Simulation summary

tetragonal Fe8 Pt1 [I4/mmm, tetragonal]
functional: r2SCAN
G: 65 GPa
Young's modulus (Y): 175 GPa

monoclinic Ag4 Ga1 O12 Ta3 [P21/m, monoclinic]
functional: r2SCAN
cell volume per atom: 12 Å^3/atom